{"compound": "YSc2AlN4", "space_group": "Cmmm", "system": "Se substituting for N (next to 1 Al, 4 Sc and 1 Y), 1 in 16", "method": "DFT-PBEsol", "calculated E_LUMO − E_HOMO [eV]": 0.000}
{"compound": "hexagonal La₂PtPdP₂", "space_group": "P-6m2", "system": "substitutional arsenic on the phosphorus site (next to 3 Pd), 1 in 8", "method": "r2SCAN+SOC", "remark": "doubtful: it includes the strain energy of another functional's geometry", "energy of substitution [eV]": 0.17}
{"compound": "cubic La₂Zr₂O₇ (lanthanum zirconate)", "space_group": "Fd-3m", "system": "substitutional selenium on the oxygen site (next to 4 La), 1 in 28", "method": "optB88-vdW", "calculated largest energy gap near the Fermi level [eV]": 3.837, "calculated E_LUMO − E_HOMO [eV]": 3.837}
{"compound": "triclinic Ta₃Ti₂VC₆", "space_group": "P-1", "system": "substitutional hafnium on the tantalum site (site 2 of 2), 1 in 6", "method": "DFT-HSE06", "mean density of states in a window of roughly ±0.4 eV centred on EF [states/eV per atom]": 0.264}
{"compound": "Cd3ZnS4", "space_group": "R3m", "system": "Li substituting for Zn, 1 in 4", "method": "DFT-PBEsol", "energy of substitution [eV]": 0.32}
{"compound": "TaWGe2Si2", "space_group": "P4/mmm", "method": "DFT (LDA)", "calculated bandgap energy [eV]": 0.00}
{"compound": "cubic K₂ScRuO₆", "space_group": "Fm-3m", "system": "substitutional barium on the potassium site, 1 in 8", "method": "DFT-r2SCAN", "mean density of states in a window of roughly ±0.4 eV centred on EF [states/eV per atom]": 0.454}
{"compound": "Hf2VSnS8", "space_group": "P2/m", "system": "sheet, 2 layers", "method": "r2SCAN+D3(BJ)", "largest local magnetic moment (spin contribution) [Bohr magnetons]": 1.082}
{"compound": "monoclinic KGeH₃ (potassium germyl)", "space_group": "P2₁/m", "system": "substitutional antimony on the germanium site, 1 in 6", "method": "DFT-PBEsol", "calculated largest energy gap near the Fermi level [eV]": 1.786, "calculated E_LUMO − E_HOMO [eV]": 0.000}
{"compound": "trigonal Ga₃AlNP₃", "space_group": "P3m1", "system": "neutral interstitial gallium, 32-atom cell, from the pure elements", "method": "SevenNet-0 (machine-learned potential)", "E_form [eV]": 0.59}
{"compound": "hexagonal V₄SnC₂Se", "space_group": "P-6m2", "system": "substitutional boron on the carbon site, 1 in 8", "method": "DFT-r2SCAN", "energy of substitution [eV]": 0.31}
{"compound": "hexagonal Sc₅Ge₃", "space_group": "P6₃/mcm", "system": "substitutional ruthenium on the germanium site, 1 in 12", "method": "DFT-r2SCAN", "energy of substitution [eV]": 1.54}